When a Ga atom (bonded to 5 O; 2.60 Å from the defect) at interstitial H (charge -1; as a hydroxyl; nearest metals Ga at 2.4 Å, Ga at 2.6 Å, Zn at 2.9 Å, In at 2.9 Å and Zn at 3.0 Å) in a-InGaZnO4 is calculated with LAK on r2SCAN geometries (remark: such values missed their lab check; a learned potential made the glass; it may ionize in a larger cell; metals trap two of the electrons, and in HSE06 such forms are almost never as stable as charge +1; includes a lasting rearrangement of the glass), the gallium-71 quadrupolar coupling C_Q is -19.9 MHz.
When a Ga atom (bonded to 4 O; 2.52 Å from the defect) at an O vacancy (charge +2; the missing O was bonded to 1 In and 2 Ga; nearest metals In at 2.1 Å, Ga at 2.3 Å, Ga at 2.5 Å, Ga at 2.6 Å and Ga at 3.5 Å) in amorphous In-Ga-Zn oxide (In:Ga:Zn = 2:3:1) is calculated with HSE06 on r2SCAN geometries (remark: such values missed their lab check; a learned potential made the glass), the gallium-71 quadrupolar coupling C_Q is 26.9 MHz.
When a Ga atom (bonded to 4 O; 2.60 Å from the defect) at interstitial H (charge -1; as H on metal; nearest metals In at 1.7 Å, Ga at 2.5 Å, Ga at 2.6 Å, Zn at 3.2 Å and Ga at 3.3 Å) in amorphous oxide with a metal composition of In:Ga:Zn = 2:2:1 is calculated with r2SCAN meta-GGA (remark: such values missed their lab check; a learned potential made the glass; usually not the lowest form at this charge; includes a lasting rearrangement of the glass), the gallium-71 quadrupolar coupling C_Q is 17.3 MHz and the EFG asymmetry parameter η is 0.65.
We ran HSE06 on r2SCAN geometries on a Ga atom (bonded to 4 O at 1.83 to 1.89 Å) (the higher in coupling of 2 such) in amorphous oxide with a metal composition of In:Ga:Zn = 3:1:1 (quenched structure 1, no defects) (remark: such values missed their lab check; a learned potential made the glass) and found that its gallium-71 quadrupolar coupling C_Q is 23.1 MHz.
We ran r2SCAN meta-GGA on a Ga atom (bonded to 4 O; 3.28 Å from the defect) at interstitial H (charge -1; as H on metal; nearest metals Zn at 1.7 Å, Zn at 1.7 Å, Zn at 2.4 Å, Zn at 3.1 Å and In at 3.1 Å) in amorphous oxide with a metal composition of In:Ga:Zn = 1:3:2 (remark: such values missed their lab check; a learned potential made the glass; usually not the lowest form at this charge) and found that its gallium-71 quadrupolar coupling C_Q is -23.5 MHz and its EFG asymmetry parameter η is 0.66.
When a Ga atom (bonded to 4 O; to 5 O without the defect; 3.53 Å from the defect) at an O vacancy (charge +2; the missing O was bonded to 4 Ga; nearest metals Ga at 2.2 Å, Ga at 2.2 Å, Ga at 2.5 Å, Ga at 2.7 Å and Ga at 3.5 Å) in amorphous In-Ga oxide (In:Ga = 1:5) is calculated with HSE06 on r2SCAN geometries (remark: such values missed their lab check; a learned potential made the glass; the sign means little, as η is near 1), the gallium-71 quadrupolar coupling C_Q is -15.2 MHz.
We ran LAK on r2SCAN geometries on a Ga atom (bonded to 4 O at 1.84 to 1.86 Å) in amorphous oxide with a metal composition of In:Ga:Zn = 4:2:3 (quenched structure 6, no defects) (remark: such values missed their lab check; a learned potential made the glass) and found that its gallium-71 quadrupolar coupling C_Q is 16.2 MHz.
We ran LAK on r2SCAN geometries on a Ga atom (neighbours O at 1.88, 1.93, 1.96 and 2.02 Å; H at 1.60 Å; nearest metal Ga at 2.80 Å; 1.6 Å from the defect) at an O vacancy holding one H (charge -1; as H on metal; the missing O was bonded to 1 In and 2 Ga; nearest metals In at 1.6 Å, Ga at 1.7 Å, Ga at 2.0 Å, Zn at 3.4 Å and In at 3.8 Å) in amorphous oxide with a metal composition of In:Ga:Zn = 1:2:1 (remark: such values missed their lab check; a learned potential made the glass; metals trap two of the electrons, and in HSE06 such forms are almost never as stable as charge +1; the sign means little, as η is near 1) and found that its gallium-71 quadrupolar coupling C_Q is -25.6 MHz and its EFG asymmetry parameter η is 0.96.
When a Ga atom (bonded to 4 O at 1.80 to 1.92 Å) (the lower in coupling of 2 such) in amorphous In-Ga oxide (In:Ga = 3:1) (defect-free, quenched sample 3) is calculated with HSE06 on r2SCAN geometries (remark: such values missed their lab check; a learned potential made the glass), the gallium-71 quadrupolar coupling C_Q is -25.9 MHz.
We ran LAK on r2SCAN geometries on a Ga atom (with a share of the trapped electrons; neighbours O at 1.83, 1.85 and 1.87 Å; nearest metal Ga at 2.56 Å; 1.56 Å from the defect) at an O vacancy (charge 0; the missing O was bonded to 1 In and 2 Ga; nearest metals Ga at 1.5 Å, Ga at 1.6 Å, In at 2.3 Å, Zn at 3.1 Å and Ga at 3.4 Å) in amorphous oxide with a metal composition of In:Ga:Zn = 1:1:2 (remark: such values missed their lab check; a learned potential made the glass; the sign means little, as η is near 1) and found that its gallium-71 quadrupolar coupling C_Q is -9.1 MHz and its EFG asymmetry parameter η is 0.97.
When a Ga atom (bonded to 6 O at 1.90 to 2.09 Å) (the higher in coupling of 2 such) in a-Ga2O3 (quenched structure 1, no defects) is calculated with HSE06 on r2SCAN geometries (remark: such values missed their lab check; a learned potential made the glass), the gallium-71 quadrupolar coupling C_Q is 8.1 MHz.
We ran HSE06 on r2SCAN geometries on a Ga atom (bonded to 4 O; 3.70 Å from the defect) at an O vacancy (charge +2; the missing O was bonded to 1 In, 1 Ga and 2 Zn; nearest metals Zn at 1.7 Å, Zn at 2.1 Å, Ga at 2.3 Å, In at 2.7 Å and Zn at 3.1 Å) in amorphous oxide with a metal composition of In:Ga:Zn = 1:1:4 (remark: such values missed their lab check; a learned potential made the glass) and found that its gallium-71 quadrupolar coupling C_Q is 17.4 MHz.